Calculations on the reaction H* → H(g) (desorption of a radical) at a surface Ga atom on GaSb (110) surface, otherwise clean (an adjacent Sb free of adsorbates, cell area 1.58 nm²) with r2SCAN+rVV10 yield a length of the Ga-H bond before it breaks of 1.56 Å.